The recoil ejection of HfF from the surface of rearranged form of amorphous HfO2 with F, then modified (O replaced by 2 F: 3.3 per nm²) (HfF with 6 Hf-F bonds to the surface given a translational kick straight out along the normal, its Hf starting 1.82 Å under the highest atom, in a 1.19 nm² cell at 0 K) was studied in r2SCAN molecular dynamics (remark: not checked against measurements; a learned potential made the glass), where its estimated final outward KE of escaped HfF4 following a recoil of 16.89 eV equals 5.12 eV, its estimated final outward KE of escaped HfF4 following a recoil of 17.57 eV equals 6.04 eV, its estimated final outward KE of escaped HfF4 following a recoil of 19.02 eV equals 7.55 eV and its estimated final outward KE of escaped HfF4 following a recoil of 31.7 eV equals 17.76 eV.